First-principles data

Calculations on an isolated pair of neutral Ta and Pt atoms (lowest electronic state found, classical scattering by the repulsive part of the potential, by centre-of-mass energy) with scalar-relativistic Hartree-Fock (remark: not checked against measurements) yield a diffusion cross section at 100 eV of 5.26 Å², a diffusion cross section at 300 eV of 3.57 Å², a diffusion cross section at 1000 eV of 2.17 Å² and a diffusion cross section at 3000 eV of 1.29 Å².